DFT results

| Formula | Space group | Case | Theory | Remark | Result |
|---|---|---|---|---|---|
| Hg1 S1 | R3m | constrained to the CdS lattice | r²SCAN | - | average nearest-neighbor distance 2.544 Å; mean bond length between the Hg site and its 4 nearest neighbours 2.545 Å |
| Cr2 Mn1 V5 | I4/mmm | - | PBEsol | without LO-TO splitting | ω_max(Γ) 332 cm⁻¹ |
| La1 O6 Os1 Sb1 | P312 | - | vdW-DF-cx | - | maximum spin magnetic moment on a single atom 1.394 Bohr magnetons |
| Hf1 Mg1 Pd2 | Fm3̄m | - | PBEsol+DMFT | - | maximum long-time d-shell magnetic moment in the paramagnetic phase 0.015 Bohr magnetons; highest instantaneous on-site magnetic moment of the d electrons 0.717 Bohr magnetons; m*/m_band 1.008 |
| TiAg3 | P4/nmm | - | EAM (force field) | - | isotropic shear modulus μ (Hill approximation) 29.64 GPa; VRH Young's modulus 80.87 GPa; elastic stiffness c11 150.9 GPa; elastic stiffness c12 56.04 GPa; elastic stiffness c13 89.58 GPa; elastic stiffness c33 120.7 GPa |
| ordered Cd₀.₂Hg₀.₈Se₀.₂Te₀.₈ | Imm2 | - | SevenNet-l3i5 (machine-learned potential) | - | E_f -0.24 eV atom⁻¹ |
| Cr1 Fe5 Pd2 | I4/mmm | constrained to the CrFe₅Cu₂ lattice | PBEsol+DMFT | - | computed Eg 0.00 eV |
| Hg2 Pd1 Zr1 | P4/mmm | - | AM05 | - | density of states N(E) averaged over approximately EF ± 0.2 eV 0.968 states/eV per atom |
| In2 Rh2 Sn1 | P3̄m1 | - | PBEsol | - | wavenumber of the lowest-lying optical phonon at the Brillouin zone centre (negative if imaginary) 109.9 cm⁻¹ |
| Al4 Co3 Ru1 | P4/mmm | - | LDA (VWN) | - | density of states N(E) averaged over approximately EF ± 0.2 eV 0.393 states/eV per atom |
| ordered Cd₀.₆Hg₀.₄Se₀.₄Te₀.₆ | Cm | - | Stillinger-Weber (force field) | - | elastic stiffness c44 17.95 GPa; ν_VRH 0.311; longitudinal acoustic velocity (polycrystalline average) 3.279 km s⁻¹; S-wave velocity of the polycrystalline material 1.717 km s⁻¹; Debye characteristic temperature from elastic data 181.3 K |
| Pd4B | R-3m | - | WC | - | density of states N(E) averaged over approximately EF ± 0.2 eV 0.578 states/eV per atom |